DFT-LDA gives Y$_{2}$VIr$_{3}$ intermetallic [R-3m, No. 166] an electronic density of states near the Fermi level (within about 0.4 eV) of 0.607 states/eV per atom. DFT (PBEsol) gives a (100)-oriented surface of FePt intermetallic [C2/m, No. 12] (13.0 Å thick) a surface energy γ of 2.03 J/m2. SevenNet-0 (machine-learned potential) predicts that a neutral In vacancy in Sc3In2AlN6 [P-3m1] (36-atom cell, from the pure elements) has a formation energy of 1.64 eV. SOGGA11 predicts that the barium aluminum gallium oxide Ba$_{2}$AlGa$_{3}$O$_{8}$ [P3, No. 143] (remark: doubtful: this method may have relaxed the cell to another structure than the given one) has a formation energy per atom of -2.08 eV/atom. r2SCAN meta-GGA predicts that the point defect $\mathrm{Fe_{Ru}}$ in barium ruthenium nickel oxide Ba$_{3}$Ru$_{2}$NiO$_{9}$ [P-3m1, No. 164] (1 of 4 replaced) (remark: not the ground state) has a unit-cell parameter a of 5.645 Å, a length of lattice vector c of 6.923 Å, a ⟨d⟩ from the doped site to its 6 NNs of 1.921 Å and a relative change in mean atomic volume of -1.738 %. HISS gives a (001) film of IrGeSe (about 14 Å thick (on the ordered crystal's own axes), with S for the outermost Se) a computed band gap of 0.00 eV. HSE06 hybrid DFT gives the niobium vanadium molybdenum silicide NbVMoSi [Ama2, No. 40] a computed band gap of 0.00 eV. HSE06@PBE predicts that a KO$_{3}$Br(11-20) slab [R3m, No. 160] (8.9 Å thick) has a valence band maximum below the vacuum level of 7.61 eV. DFT-LDA predicts that a SiS$_{2}$(010) slab [Pna2$_{1}$, No. 33] (11.6 Å thick) has a valence band maximum below the vacuum level of 6.89 eV. r2SCAN meta-GGA predicts that Ca2AgGa5 [P21/m] has an electronic density of states near the Fermi level (within about 0.4 eV) of 0.290 states/eV per atom. r2SCAN+D3(BJ)-ATM gives a 2D form of Hf$_{4}$SSe$_{6}$Te [Cm, No. 8] (2 layers thick) a cleaving energy of 0.26 J/m2. PBEsol+DMFT predicts that the point defect $\mathrm{Zr_{V}}$[0] in VZrCN [R-3m, No. 166] (32 atoms/cell) has a largest screened d-shell local moment in the paramagnetic phase of 0.274 Bohr magnetons and a largest instantaneous d-shell magnetic moment of 1.775 Bohr magnetons. r2SCAN+SOC predicts that a (10-11)-oriented surface of V$_{4}$W intermetallic [R-3m, No. 166] (10.6 Å thick) has an electronic density of states near the Fermi level (within about 0.2 eV) of 1.246 states/eV per atom. r2SCAN meta-GGA gives MgLaSc2Pd4 (11-20) [R-3m] (11.4 Å thick) a work function Φ of 3.57 eV. HSE06 hybrid DFT predicts that the magnesium platinum germanide Mg$_{3}$Pt$_{12}$Ge [P4/mmm, No. 123] has an electronic density of states near the Fermi level (within about 0.4 eV) of 0.558 states/eV per atom. When Ti (P63/mmc) is measured, the work function is 4.33 eV (approximate). HSE06 hybrid DFT gives a hexagonal close-packed Ti(10-11) slab (19.8 Å thick) a work function Φ of 3.69 eV. DFT (PBEsol) predicts that a (10-10)-oriented surface of Sc$_{3}$RuAl$_{3}$Sn$_{2}$ intermetallic [P-62m, No. 189] (18.0 Å thick) has an electronic density of states near the Fermi level (within about 0.2 eV) of 0.474 states/eV per atom. PET-OMat-S (machine-learned potential) predicts that Zr5TiBSb2 [Amm2] has a VRH shear modulus G of 65.58 GPa, a VRH Young's modulus of 165.4 GPa, an ω$_{max}$(Γ) of the simulation cell of 464.4 cm⁻¹, an excess enthalpy over a mechanical mixture of P-62m Ti$_{6}$BSb$_{2}$ and P-62m Zr$_{6}$BSb$_{2}$ of -9.085 meV atom⁻¹, an isotropic Poisson ratio (VRH) of 0.261 and a longitudinal wave speed c$_{L}$ in a polycrystal of 5.396 km/s. r2SCAN meta-GGA predicts that Ti$_{7}$Ni$_{3}$ intermetallic [P6$_{3}$mc, No. 186] has a formation energy per atom of -0.20 eV/atom. DFT (PBEsol) gives the point defect $\mathrm{Cr_{Cu}}$[0] in copper chromium sulfide CuCrS$_{2}$ [R3m, No. 160] (28 atoms/cell) a net spin magnetic moment per cell of 23.99 Bohr magnetons and a largest on-site spin moment of 3.042 Bohr magnetons. r2SCAN+D3(BJ) predicts that a 2D form of In$_{2}$Po$_{5}$ [C2/m, No. 12] (number of layers: 1) has a cleaving energy of 0.35 J/m2. DFT (PBEsol) predicts that a (11-20)-oriented surface of sodium lithium zinc telluride NaLiZnTe$_{2}$ [P3m1, No. 156] (8.8 Å thick) has a surface energy γ of 0.30 J/m2. HSE06 hybrid DFT gives the (101) surface of Ti3Ru2 [P4/mmm] (11.9 Å film) (remark: doubtful: it includes the strain energy of another functional's geometry) a surface energy γ of 2.89 J/m2. DFT (PBEsol) gives CeNiAs [P-6m2] an electronic density of states near the Fermi level (within about 0.4 eV) of 2.684 states/eV per atom, a DOS spin polarization near E$_{F}$ of 41.60 % and a largest on-site spin moment of 0.484 Bohr magnetons. DFT (PBEsol) predicts that the (010) surface of Ni6GaAl5 [Cmmm] (6.1 Å film) has a work function Φ of 4.76 eV. DFT-LDA predicts that the point defect $\mathrm{Vac_{Ga}}$[0] (3-fold site) in YGa$_{6}$ intermetallic [P4/nbm, No. 125] (28 atoms/cell) has an electronic density of states near the Fermi level (within about 0.4 eV) of 0.280 states/eV per atom. r2SCAN meta-GGA predicts that the titanium zirconium cobalt silicide TiZrCoSi$_{2}$ [F222, No. 22] has a B$_{0}$ of 150 GPa. r2SCAN-L predicts that the point defect $\mathrm{Vac_{Ir}}$[0] in IrCu$_{3}$ intermetallic [P6$_{3}$/mmc, No. 194] (24 atoms/cell) has an electronic density of states near the Fermi level (within about 0.4 eV) of 0.819 states/eV per atom. r2SCAN meta-GGA predicts that the yttrium rhodium silicide Y$_{2}$RhSi$_{2}$ [C2/m, No. 12] has an electronic density of states near the Fermi level (within about 0.4 eV) of 0.587 states/eV per atom. r2SCAN meta-GGA gives a neutral N vacancy (site 2 of 8) in In3GaAl4N8 [Cm] (32-atom cell, from the pure elements) a formation energy of 4.18 eV. DFT (PBEsol) gives a (110)-oriented surface of NbCoNiAl intermetallic [F-43m, No. 216] (6.3 Å thick) a magnetization M of 0.00 μB/atom. DFT (PBEsol) predicts that a (110)-oriented surface of MgNbCo$_{2}$ intermetallic [P4/mmm, No. 123] (4.3 Å thick) has an electronic density of states near the Fermi level (within about 0.2 eV) of 0.912 states/eV per atom and a largest on-site spin moment of 0.000 Bohr magnetons.